Calculated properties

[rev-vdW-DF2] C5H5 adsorbed on Pt(111), periodic surface cell of 1.69 square nanometres: φ (coverage 2.4 nm⁻²) = 3.76 eV, mean Bader partial charge summed over each adsorbate, at 2.4 adsorbates per square nanometer = -0.02 e, φ (coverage 3.0 nm⁻²) = 3.68 eV, mean Bader partial charge summed over each adsorbate, at 3.0 adsorbates per square nanometer = -0.05 e, φ (coverage 4.1 nm⁻²) = 3.97 eV, mean Bader partial charge summed over each adsorbate, at 4.1 adsorbates per square nanometer = -0.10 e